First-principles data

With r2SCAN, we obtain for W substituting for Ru in RuB (space group P-6m2) (1 in 18) a substitution energy of 1.1 eV.
With r2SCAN, we obtain for I incorporated on the Te sublattice (I_{Te}) in TlSe-type indium monotelluride (1 in 16) (remark: doubtful) a substitution energy of 0.3 eV.
With optB88-vdW, we obtain for I incorporated on the S sublattice (I_{S}) (next to 1 Mo and 2 Nb) in ReMo2NbS8 (space group Pmm2, #25) (1 in 16) (remark: doubtful: it includes the strain energy of another functional's geometry) a substitution energy of 1.0 eV.
With HSE06, we obtain for Au incorporated on the Pt sublattice (Au_{Pt}) in In3PtY4 (space group P4/mmm, #123) (1 in 4) (remark: doubtful) a substitution energy of 0.8 eV.
Calculations on W incorporated on the Cr sublattice (W_{Cr}) in Cu3Cr4YO12 (space group Im-3, #204) (1 in 8) with optPBE-vdW (remark: doubtful: it includes the strain energy of another functional's geometry) yield a substitution energy of -1.1 eV.
Calculations on Ga incorporated on the Al sublattice (Ga_{Al}) (site 6 of 9) in Al9Cu2Pt4 (space group P3m1, #156) (1 in 27) with HSE06 yield a substitution energy of 0.4 eV.
Calculations on Cd incorporated on the Ga sublattice (Cd_{Ga}) (site 2 of 3) in Ga8NiMg2 (space group Cmmm, #65) (1 in 24) with r2SCAN+SOC (remark: doubtful: it includes the strain energy of another functional's geometry) yield a substitution energy of 0.1 eV.
With LDA, we obtain for Au incorporated on the Mg sublattice (Au_{Mg}) in CaTi2O4-type magnesium aluminate (1 in 10) (remark: doubtful: it includes the strain energy of another functional's geometry) a substitution energy of 8.4 eV.
With PET-MAD-S 1.6 (machine-learned potential), we obtain for Lu substituting for Y in YIr2GaSi (space group P4/nmm) (1 in 8) a substitution energy of 0.3 eV.
With SevenNet-l3i5 (machine-learned potential), we obtain for Br incorporated on the S sublattice (Br_{S}) in Sb2SSe2 (space group R3m, #160) (1 in 7) (remark: doubtful: it includes the strain energy of another functional's geometry) a substitution energy of -0.9 eV.
Calculations on Ru incorporated on the Ir sublattice (Ru_{Ir}) in IrTi2Si2 (space group C2/m, #12) (1 in 6) with LDA (remark: doubtful: it includes the strain energy of another functional's geometry) yield a substitution energy of 0.5 eV.
With HSE06, we obtain for Pb incorporated on the Ag sublattice (Pb_{Ag}) in SnAg2MgSe4 (space group I-42m, #121) (1 in 10) (remark: doubtful: it includes the strain energy of another functional's geometry) a substitution energy of 0.8 eV.